Computed values

Task: estimate the transition-state theory on HSE06-D3(BJ)//r²SCAN+rVV10 result for the reaction SiCl4(g) → SiCl3* + Cl* (dissociative adsorption) at neighbouring atoms of two dimers in one row (bare Ge and bare Ge) on Si(001)-(2×1):H surface, apart from the reacting sites (surface cell area 2.36 nm²) (remark: r2SCAN+rVV10 missed its lab check on barriers; a barrierless path may exist).
Answer: log10(k/s⁻¹) from the adsorbed state at 800 °C 10.5 and log10(k/s⁻¹) from the adsorbed state at 1000 °C 10.7

Task: estimate the r²SCAN molecular dynamics result for the recoil ejection of SiCl from the surface of Si(100)-2×1 fully covered by Cl-Si-Si-Cl dimers (SiCl with 3 Si-Si bonds to the surface given 9.525 eV of translational energy straight out along the normal, its Si starting 1.94 Å under the highest atom, single run in a 1.18 nm² cell at 0 K).
Answer: force on the SiCl group directed back towards the surface at 120.16 fs 0.68 eV/Å and force on the SiCl group directed back towards the surface at 153.35 fs 0.34 eV/Å

Task: estimate the r²SCAN result for a Zn atom (bonded to 4 O; 3.99 Å from the defect) at an O vacancy holding one H (charge -1; as H on metal; the missing O was bonded to 1 In, 2 Ga and 1 Zn; nearest metals Ga at 1.7 Å, Ga at 1.7 Å, Zn at 1.9 Å, In at 2.6 Å and Ga at 3.2 Å) in In-Ga-Zn oxide (amorphous, 1:3:6 metal atomic ratio) (remark: not checked against measurements; a learned potential made the glass; metals trap two of the electrons, and in HSE06 such forms are almost never as stable as charge +1; without the cell's charged background, about 0.2 eV higher per unit of positive charge; with the core hole its sign may differ).
Answer: Zn 1s XPS binding energy shift (initial-state approximation) referenced to the mean of all Zn sites in the defect-free film -0.30 eV and change in the atom's initial-state Zn 1s binding energy on introducing the defect 0.01 eV

Task: estimate the DD-r²SCAN result for the (H_i + P_Si) complex in beta-trisilicon tetranitride (most stable configuration of each charge state) (remark: not checked against measurements).
Answer: Ω_rel at q = 0 2.3 Å3, biaxial strain coefficient of the formation energy, (001) plane, tensile strain positive, charge state q = 0 -199 meV/%, strain derivative of the defect formation energy for uniaxial stress along [100] (tensile strain positive), charge state 0, minimum over defect orientations -77 meV/% and highest slope of formation energy vs. tensile strain among defect orientations, uniaxial stress along [100], charge 0 -27 meV/%

Q: What does RPBE//rev-vdW-DF2 give for SiHF* → SiF* + H* on the Si-terminated (10-11) surface of hexagonal MoSi2 (remark: not checked against measurements)?
A: The reaction energy at infinite separation of the adsorbed species is -0.42 eV.

Task: estimate the r²SCAN+rVV10 result for interstitial N inside the layer in free-standing monolayer 2H-MoSe2 (remark: the same atoms are lower as another defect; not checked against measurements).
Answer: binding energy of the free neutral atom to the sheet (positive if bound) 1.91 eV

Q: What does r²SCAN on HSE06 geometries give for the (H_i + Mg_Al) complex in corundum (aluminium oxide) (charge -1, spin 1/2, about C3 symmetry, nucleus: O with 3 Al at 1.82 to 1.91 Å and 1 Mg at 1.99 Å, 2.1 Å from the atom with the most spin, mean of 3 alike) (remark: this charge is never the stable one)?
A: The atomic spin population (Voronoi partitioning) is 0.045 electrons.

Q: What does r²SCAN with semicore states give for a Ga atom (bonded to 5 O at 1.86 to 2.15 Å) in amorphous Ga2O3 (defect-free, quenched sample 4) (remark: such values missed their lab check; a learned potential made the glass)?
A: The nuclear quadrupole coupling constant C_Q of ⁷¹Ga is -12.8 MHz.

Task: estimate the HSE06 + Boltzmann transport with a constant mean free path result for orthorhombic Ba3Ge5 (Cmcm) (r2SCAN-relaxed structure, b < a < c) (remark: not checked against measurements).
Answer: three-axis average of the transverse orbital MR at a field-mean free path product of 100 T nm 2.3 %, three-axis average of the transverse orbital MR at a field-mean free path product of 1000 T nm 61 %, orbital Δρ/ρ (B ∥ I, three-axis average, Bℓ = 100 T nm) 1.2 % and orbital Δρ/ρ (B ∥ I, three-axis average, Bℓ = 1000 T nm) 23 %

Q: What does ωB97M-V/SMD//B3LYP-D4 give for H3PO4 + Si(OH)2(OSiH3)2 = Si(OH)2(OSiH3)(OP(O)(OH)2) + SiH3(OH) (aqueous, forward reaction) (in pure water, 1 M undissociated molecules, continuum solvation only) (remark: checked against only a few measurements)?
A: The Gibbs free energy of reaction at 25 °C is 14.0 kJ mol⁻¹ and the electronic reaction energy ΔE is 4.5 kJ mol⁻¹.

Task: estimate the r²SCAN+rVV10 result for the reaction N-AlMe(OiPr)* + NH2 → N-AlMe(OCMe2)* + NH3 (hydrogen abstraction by a radical; following N-H* + AlMe2(OiPr) → N-AlMe(OiPr)* + CH4; the grafted Al is bonded to one N and one NH2 of the surface) on (10-10)-oriented AlN functionalized with a single NH2 at every surface Al site and a single H at every surface N site (0.93 nm² surface cell).
Answer: vacuum-aligned highest occupied eigenvalue of the initial slab -5.24 eV, slab LUMO energy relative to vacuum before the reaction step -1.06 eV, vacuum-aligned highest occupied eigenvalue of the slab in the final state without any gas-phase product -3.45 eV and lowest unoccupied energy level of the product slab with respect to vacuum, without any gaseous by-product -1.26 eV

Task: estimate the DD-PBE0 + transition-state theory with r²SCAN prefactors result for interstitial hydrogen in amorphous indium gallium zinc oxide (In:Ga:Zn = 1:1:2) (site average) (remark: a learned potential made the glass; not checked against measurements; only 11 of 32 sites gave a value; in r2SCAN it would probably ionise first at some sites; a larger cell would probably lower r2SCAN's barrier at most sites).
Answer: log10 k_hop(100 °C) in s⁻¹, minimum-E_a transfer of H from a metal cation to a lattice oxygen giving OH, charge state -1 -3.2, log10 k_hop(250 °C) in s⁻¹, minimum-E_a transfer of H from a metal cation to a lattice oxygen giving OH, charge state -1 1.5 and log10 k_hop(400 °C) in s⁻¹, minimum-E_a transfer of H from a metal cation to a lattice oxygen giving OH, charge state -1 4.2